[r²SCAN+U] monoclinic GdTiO₃Cl [C2/m, monoclinic] (remark: the magnetic order is undecided): net moment = 0.00 μB/atom
[the study of a defect (r²SCAN, against HSE06's band edges)] CuIn2AsS2 [I-4m2], interstitial Zn: defect's formation energy in mid-gap, under the growth that favours it = 1.57 eV, interstitial's formation energy in mid-gap, from its element = 0.77 eV
[r²SCAN] cubic CdMn₇O₁₂: shear modulus = 82 GPa, Young's modulus = 219 GPa
[r²SCAN] orthorhombic Zr₃SiO [Cmcm, orthorhombic], (132)-oriented surface: surface energy = 1.89 J/m2
[r²SCAN] cubic Tb₃Cu₂₀Sb₁₁ [F4̄3m, cubic]: energy of formation = -0.19 eV/atom
[GGA-PBEsol] cubic ScTaRu₂ [Fm3̄m, cubic]: volume = 15.5 Å³/atom
[r²SCAN] rock-salt MnN [Fm-3m], dilute P solute: heat of solution of P on N's site = 1.90 eV, heat of solution of P on N's site at saturation = 3.01 eV, change of volume by one atom of P on N's site = 11.8 Å³
[r²SCAN+rVV10] tetragonal potassium tetraperoxoniobate(V) (K₃Nb(O₂)₄) [I4̄2m, tetragonal]: net moment = 0.00 μB/atom
[r²SCAN] cubic TiNb₃N₄ [Pm3̄m, cubic]: volume = 10.5 Å³/atom
[band alignment in G0W0 (on r²SCAN's bands)] triclinic Na₃LiTeO₅ [P1̄, triclinic], (110)-oriented surface: ionisation energy by G0W0 at the most stable face = 7.33 eV, electron affinity by G0W0 = 1.70 eV
[r²SCANh] tetragonal Ag₈CdZn₁₅B₈O₃₂ [I4̄, tetragonal]: volume = 10.4 Å³/atom
[r²SCAN] hexagonal Hf₅CuPb₃ [P6₃/mcm, hexagonal], (101̄0)-oriented surface (remark: on (10−10), O next to Hf, H to Hf and Pb): barrier to splitting adsorbed H2O in r2SCAN = 0.48 eV, transition-state energy for splitting H2O in r2SCAN = -0.412 eV
[HSE] Mn5O8 [C2/m]: energy of formation = -1.81 eV/atom
[r²SCAN] monoclinic Tl₈Ti₈W₇O₃₄(SO₆)F₈ [C2, monoclinic], (110)-oriented surface (remark: perhaps lowered by a distortion): surface energy = 0.60 J/m2
[r²SCAN+rVV10] HgZnPb2Sb4 [I-4] (remark: with most of the surface rearranged): elongation of the equilibrium shape = 1.06, flatness of the equilibrium shape = 1, share of the equilibrium shape on its main form of face = 43 %, mean surface energy of the equilibrium shape = 0.44 J/m², formation energy of a 5 nm particle = 0.191 eV per atom, sphericity of the equilibrium shape = 0.96
[r²SCAN] rhombohedral iridium(VI) oxide (IrO₃) [R3̄c, rhombohedral], neutral missing O atom (v_O): change of the net moment by a vacancy = 0.00 μB
[an optimally tuned hybrid (PBE-based, with a spin-orbit correction)] chalcopyrite MgSnAs2 [I-42d]: theoretical excess of the least direct gap over the band gap, by the optimally tuned hybrid = 0.00 eV
[r²SCAN+rVV10] monoclinic gadolinium sesquioxide: elongation of the equilibrium shape = 1.01, flatness of the equilibrium shape = 1.21, share of the equilibrium shape on its main form of face = 25 %, mean surface energy of the equilibrium shape = 1.226 J/m², formation energy of a 5 nm particle = -3.631 eV per atom, sphericity of the equilibrium shape = 0.89
[r²SCAN] hexagonal LaPt₆Ga₄ [P6̄m2, hexagonal]: shear modulus = 45 GPa, Young's modulus = 125 GPa
[r²SCAN] A15 Mo3Si [Pm-3n], dilute As solute: heat of solution of As on Si's site = -0.19 eV, heat of solution of As on Si's site at saturation = 0.52 eV, change of volume by one atom of As on Si's site = 1.7 Å³, binding energy of As on Si's site with a vacancy = 0.45 eV
[r²SCAN] orthorhombic NbIrGe [Pnma, orthorhombic], (210)-oriented surface: surface energy = 1.94 J/m2
[HSE06+D3] orthorhombic stannous sulfide (SnS) [Pnma, orthorhombic]: net moment = 0.00 μB/atom
[r²SCAN] monoclinic Rb₂ZrTe₃ [P2₁/c, monoclinic]: theoretical band gap = 0.60 eV
[r²SCAN] lapieite (CuNiSbS₃): energy of formation = -0.39 eV/atom